First-principles data

With DFT-HSE06, we obtain for MgHg2ZnSe4 (I-42m) a calculated minimum direct band gap of 1.23 eV.

With DFT-r2SCAN, we obtain for K2Hf4Mo3Si3O24 (C2) a volumetric mass density of 4.31 g/cm³, a decomposition energy ΔE_d (compound minus competing phases) of 74 meV/atom and a crystal binding energy relative to isolated atoms of 6.40 eV/atom.

With r²SCAN, from the Fermi surface, we obtain for tetragonal CuAg2Zn3 (P4/mmm) an average plasma frequency ω_p of 8.93 eV.

With DFT-r2SCAN, we obtain for the (010) surface of orthorhombic ZnSnN2 (Pna21) an E_surf of 1.63 J m⁻².

With DFT-r2SCAN, we obtain for orthorhombic Al2O3 (Cmcm) a calculated minimum direct band gap of 4.48 eV. When Al2O3 (α, R-3c) is measured, the band gap is 8.7 eV (single crystal).

With DFT-r2SCAN, we obtain for alpha-Y2Si2O7 a Λ at κ_cum/κ_L = 0.5 (r2SCAN phonon BTE, 300 K) of 8.5 nm and a fractional four-phonon contribution to the inverse lifetime of heat-carrying phonons at 300 K from Boltzmann transport theory at the r2SCAN level of 9.0 %.

With DFT-r2SCAN, we obtain for rhombohedral ZnNi(BO3)2 (R-3) a bulk modulus B of 180 GPa.

With DFT-r2SCAN, we obtain for hexagonal KMoS (P6_3/m) an average volume per atom of 35.6 Å³ per atom.

Calculations on tetragonal TiV2Pt (P4_2/mmc) with DFT-r2SCAN yield a spin polarization of the current (negative for minority spin) of 0.00 %, a lowest intraband plasma frequency over all polarization directions of 2.60 eV, a free-carrier plasma frequency along the direction where it is highest of 3.77 eV, a resistivity scaling figure of merit ρ_0 × λ of 15.2 10⁻¹⁶ Ω m², a ρλ figure of merit along the optimum axis of 10.0 10⁻¹⁶ Ω m² and a product of bulk resistivity and mean free path along the least favourable axis of 20.6 10⁻¹⁶ Ω m².

With r²SCAN+rVV10, we obtain for monoclinic ordered GeSe0.5S0.5 (P2_1/m) an average volume per atom of 22.4 Å³ per atom.

With DFT-r2SCAN, we obtain for hexagonal ordered Hf2Te0.5S0.5 (P6_3/mmc) an average volume per atom of 21.3 Å³ per atom.

With DFT-r2SCAN, we obtain for orthorhombic MgAl2TiN4 (Pmn2_1) a total magnetic moment per atom of 0.00 μ_B/atom.

With r²SCAN+U, we obtain for rhombohedral MgVO2 (R-3m) a calculated minimum direct band gap of 2.56 eV.

Calculations on cubic SrNd3Te4 (Pm-3m) with DFT-r2SCAN yield a width of the transparency window above the lowest plasmon of 0.00 eV, a spectral bandwidth of optical hyperbolicity of 0.00 eV, a C* of 33, a CIELAB L* of 34, an a* of 24 and a color coordinate b* of -23.

With DFT-r2SCAN, we obtain for hexagonal Y2Os3Si (P6_3/mmc) a volumetric mass density of 12.25 g/cm³, a decomposition energy ΔE_d (compound minus competing phases) of 116 meV/atom, a crystal binding energy relative to isolated atoms of 6.64 eV/atom and a N(E_F) of 0.75 per eV per atom.

With DFT-HSE06, we obtain for LaNiSb (F-43m) a calculated minimum direct band gap of 1.45 eV.

Calculations on hexagonal MoS2 (P6_3/mmc) with HSE06+D3 yield a calculated minimum direct band gap of 2.27 eV, a calculated E_g (with SOC) of 1.22 eV, a volumetric mass density of 5.33 g/cm³ and a decomposition energy ΔE_d (compound minus competing phases) of -258 meV/atom. Experiment gives it a density of 5060 kg/m³ (hexagonal, 298 K).

Calculations on In3AsSe3 (Cm) with DD-RSH-CAM with spin-orbit coupling yield a calculated band gap of 1.15 eV.

With a learned potential, on a structure that the potential relaxed and DFT didn't, we obtain for hexagonal CaZn3ON2 (P6_3mc) a V_MLIP (MLIP-relaxed geometry, not DFT-relaxed) of 12.35 Å³ per atom, an energy of formation ΔE_f from a machine-learned interatomic potential at the geometry optimized with that potential rather than DFT of -0.813 eV/atom and a MLIP energy above competing phases (MLIP-relaxed structure, no DFT relaxation) of 146 meV/atom.

With G0W0 with spin-orbit coupling, we obtain for orthorhombic KICl2 (Pnma) a calculated band gap of 4.39 eV.

Calculations on monoclinic AcBi2 (P2_1/c) with r²SCAN+rVV10 yield a calculated minimum direct band gap of 0.34 eV.

Calculations on hexagonal Dy3ScAlS7 (P6_3) with r²SCAN+rVV10 yield an elastic shear modulus of 39 GPa and a Young's modulus of 97 GPa.

With r²SCAN+rVV10, we obtain for orthorhombic BeVF4 (Cmcm) an average volume per atom of 11.1 Å³ per atom.

With r²SCAN+rVV10, we obtain for Zr5CuAlTe2 (Cmc21) a volumetric mass density of 6.92 g/cm³, a decomposition energy ΔE_d (compound minus competing phases) of 49 meV/atom, a crystal binding energy relative to isolated atoms of 5.39 eV/atom and a N(E_F) of 0.82 per eV per atom.